Computed values

Pd5CdP in P4/mmm by SevenNet-0 (machine-learned potential) => formation energy from the elements -0.46 eV atom⁻¹
trigonal Hf₃TaCN₃ in P3m1 by hybrid DFT (HSE06) => mean density of states in a window of roughly ±0.2 eV centred on EF 0.205 states/eV per atom
trigonal BaCa₂P₂ in P3̄m1, +3% axial strain along [112̄0] at fixed cross-section by DFT (r2SCAN) => frequency of the lowest Γ-point optical mode (negative values denote imaginary frequencies) 75.72 cm^-1, ε∞ (isotropic average) 6.068, isotropically averaged refractive index n(λ → ∞) 2.463
monoclinic Gd₂La₂O₃N in Pm by DFT-PBEsol => νH 0.255, longitudinal wave speed cL in a polycrystal 5.441 km/s, polycrystalline transverse sound velocity 3.120 km/s, Debye temperature (elastic) 413.6 K
tetragonal Sr₂AlSbO₆ in I4/m by DFT (r2SCAN) => formation energy from the elements -2.79 eV atom⁻¹
orthorhombic Bi₄O₄TeS in Cmmm by PBEsol+D3 => calculated bandgap 0.22 eV
monoclinic MgAuF₄ in P2₁/c by DFT-PBEsol => calculated bandgap 0.00 eV
monoclinic ordered Zr₀.₇₅Hf₀.₂₅Si in Pm by hybrid DFT (HSE06) => formation energy from the elements -1.00 eV atom⁻¹
rhombohedral Na₄ZnAs₂ in R3̄m, under biaxial strain of -1.6% in the (0001) plane by DFT (r2SCAN) => frequency of the lowest Γ-point optical mode (negative values denote imaginary frequencies) 41.68 cm^-1
Ni3Al in Fm-3m by PET-OMat-S (machine-learned potential) (remark: without LO-TO splitting) => highest phonon wavenumber at q = 0 (without LO–TO splitting) 322 cm^-1
monoclinic Lu₃ScN₂O₃ in Cm by DFT (r2SCAN) => crystallographic density Dx 8.478 g/cm3, average nearest-neighbor distance 2.159 angstrom, a-axis lattice constant 10.89 angstrom, lattice constant b 3.280 angstrom, lattice parameter c 8.345 angstrom, β angle of the conventional unit cell 121.9 deg
monoclinic ZnCd₃STe₃ in Cm by hybrid DFT (HSE06) => calculated bandgap 1.59 eV
orthorhombic Cd₃Zn₂Se₂Te₃ in Imm2, under biaxial strain of -2% in the (010) plane by DFT (LDA) => energy relative to the unstrained structure 6.115 meV atom⁻¹, average of the two in-plane principal stresses (tension taken as positive) -1.716 GPa
trigonal Li₆NI₃ in P3̄m1 by DFT-PBEsol => directionally averaged hole effective mass (harmonic mean) 1.173 mₑ, arithmetic mean of the Voigt and Reuss shear moduli 17.75 GPa, VRH-averaged elastic modulus E 44.31 GPa, elastic stiffness constant C11 52.96 GPa, elastic stiffness constant C12 22.99 GPa
tetragonal Zn₄O₃S in I4̄2m, pressure: 8 GPa by hybrid DFT (HSE06) => calculated bandgap 2.49 eV
CaTl2GeSe4 in I-42m by BEEF-vdW => formation energy from the elements -0.78 eV atom⁻¹
tetragonal Ti₂NbMoN₂ in P4mm by SevenNet-l3i5 (machine-learned potential) (remark: doubtful: it relaxed to a cell whose proportions differ from the given one's by over 8%) => cell volume per atom 12.3 Å^3/atom
orthorhombic ordered Cs₀.₆Li₀.₄Br in Imm2 by DFT (r2SCAN) => me* 0.34 mₑ
monoclinic BeZn₃S₂Se₂ in Pm by DFT-PBEsol (remark: without LO-TO splitting) => highest phonon wavenumber at q = 0 (without LO–TO splitting) 492 cm^-1
tetragonal HfZr₂Cu in P4/mmm by PET-OMat-S (machine-learned potential) (remark: without LO-TO splitting) => highest phonon wavenumber at q = 0 (without LO–TO splitting) 176 cm^-1
tetragonal Ta₂Ru₃In in P4/mmm by PET-MAD-S 1.6 (machine-learned potential) => elastic stiffness constant C44 78.24 GPa, νH 0.322, longitudinal wave speed cL in a polycrystal 4.464 km/s, polycrystalline transverse sound velocity 2.288 km/s, Debye temperature (elastic) 301.3 K
SiSn in P-6m2, +2% biaxial strain in the (0001) plane by TM => energy relative to the unstrained structure 9.986 meV atom⁻¹, average of the two in-plane principal stresses (tension taken as positive) 2.790 GPa
L10 IrMn in P4/mmm, [110]–[001] shear strain: +5.4% by hybrid DFT (HSE06) => net magnetic moment μ 0.00 μ_B/atom
LuScAs2O8 in I-4m2 by DFT (r2SCAN) => cell volume per atom 12.1 Å^3/atom
tetragonal PbSnSe₂ in P4/mmm by rVV10 => formation energy from the elements -0.52 eV atom⁻¹
monoclinic Ga₂SbTeSe₃ in Cm by hybrid DFT (HSE06) => mean density of states in a window of roughly ±0.4 eV centred on EF 0.335 states/eV per atom
trigonal GeScSbSe in P3m1 by RPA@r2SCAN => formation energy from the elements -0.61 eV atom⁻¹
rhombohedral SrRuZnH₆ in R3m by OFR2 => formation energy from the elements -0.31 eV atom⁻¹
InSiS3 in C2/m by HSE06+D3(BJ) => formation energy from the elements -0.75 eV atom⁻¹
trigonal chromium diselenide in P3̄m1 by r2SCAN+rVV10 => cell volume per atom 20.2 Å^3/atom
tetragonal VHfCN in P4/nmm by DFT-PBEsol (remark: doubtful) => formation energy from the elements -1.15 eV atom⁻¹
rhombohedral NaIrSSe in R3m by MACE-MPA-0 (machine-learned potential) => frequency of the lowest Γ-point optical mode (negative values denote imaginary frequencies) -61.23 cm^-1